Computed values

CuBS2 (I-42d) was studied in HSE06 with spin-orbit coupling where it matters, averaged at 300 K, over all directions, where its ⟨m_h*⟩ (HSE06) equals 0.83 m_e.